DFT results

compound  case  method  remark  binding energy E_b of the carbon 1s level with respect to the vacuum level of the surface without adsorbates (calibrated to one measured line) [eV]
α-cristobalite SiO2(101) surface with 4.9 single silanol groups per nm²  C atom (in C12H29HfN3; bonded to H, N and C) of the adsorbed product of the step O-Hf(NEt2)3* + H → O-Hf(NEt2)2(NEtCHMe)* + H2 (earlier: Hf(NEt2)4 binds at O-H and loses NEt2 as HNEt2), coverage 0.61 per nm²  HSE06 ΔSCF on r²SCAN+rVV10 geometries  its lab check passed, but had no case like this; the product may have lower forms; about the mean of a spin-split line  289.95